First-principles data

| Compound | Method | Remark | Log10 of the forward rate constant in s⁻¹ (200 °C) | Log10 of the forward rate constant in s⁻¹ (300 °C) | Log10 of the forward rate constant in s⁻¹ (400 °C) | Log10 of the backward rate constant in s⁻¹ (300 °C, per site at unit coverages) | Log10 of the reaction probability per collision from the gas (300 °C) |
|---|---|---|---|---|---|---|---|
| the reaction HCN* → CN* + H* on Al/Ir-terminated IrAl(110) | harmonic transition-state theory on r2SCAN+rVV10//rev-vdW-DF2 | the same calculation in rev-vdW-DF2 missed its lab check on barriers | 3.4 | 5.2 | 6.5 | 0.1 | 0.0 |